When iron oxide (Fe$_5$O$_7$) in Cm is calculated with PBEsol+U, the static dielectric constant ε$_0$ is 48. When Ba4IrO6 in R-3c is calculated with r2SCAN and HSE06, the static dielectric constant ε$_0$ is 18. We ran r2SCAN and r2SCAN+rVV10 on C$_4$H$_{12}$O$_{14}$P$_2$Zn in P$\bar{1}$ and found that its static dielectric constant ε$_0$ is 5. We ran r2SCAN+rVV10 and HSE06 on C$_2$H$_{10}$F$_{10}$N$_2$Np$_2$ in C2/c and found that its static dielectric constant ε$_0$ is 10.